Calculated properties

CuAu-ordered GaAlAs2, point defect Ir_Ga, alloy with an ordered atomic arrangement by r2SCAN with HSE06 band edges (remark: spin-orbit coupling matters here, and is left out; less sure for a partly filled d or f shell) -> (0/+) thermodynamic transition level above the valence band edge 0.69 eV, (0/+) thermodynamic transition level below the conduction band edge 1.16 eV, (−/0) thermodynamic transition level above the valence band edge 1.07 eV, (−/0) thermodynamic transition level below the conduction band edge 0.77 eV
Si, O_i–Te_Si pair, total magnetic moment 0 μB for q = +2 and 1 μB for q = +1 by HSE06 hybrid DFT -> (+/2+) thermodynamic transition level above the valence band edge 0.77 eV, (+/2+) thermodynamic transition level below the conduction band edge 0.37 eV
GaN, Mn_Ga–Ca_Ga pair, total magnetic moment 3 μB for q = 0 and 4 μB for q = -1 by DD-r2SCAN -> (−/0) thermodynamic transition level above the valence band edge 1.50 eV, (−/0) thermodynamic transition level below the conduction band edge 2.19 eV
cubic Al4Sb3As (#215), point defect Ir_Al, alloy with an ordered atomic arrangement by G0W0 from r2SCAN + r2SCAN+rVV10 relaxation energies (remark: spin-orbit coupling matters here, and is left out; less sure for a partly filled d or f shell; a lower state may be missing; not converged with the cell's size; not checked against measurements) -> (0/+) thermodynamic transition level above the valence band edge 0.53 eV, (−/0) thermodynamic transition level above the valence band edge 1.25 eV